Q: What does r²SCAN+D3(BJ) give for Ge substituting for Se in cinnabar-type HgSe [P3221] (1 in 12)?
A: The substitution energy is 1.96 eV.

Task: estimate the DFT (PBEsol) result for Rb4CsI5 [R-3m].
Answer: volume per atom 49.9 Å³/atom